| crystal | symmetry | functional | average electron effective mass [m_e] |
|---|---|---|---|
| Zn$_{2}$MgBr$_{6}$ | P$\bar{3}$m1 | GGA-PBE | 0.34 |